Computed values

CoNiAgSb4 (C2/m), (010)-plane biaxial strain: -1%; LDA; density of states within about 0.4 eV of the Fermi level: 0.561 states/eV per atom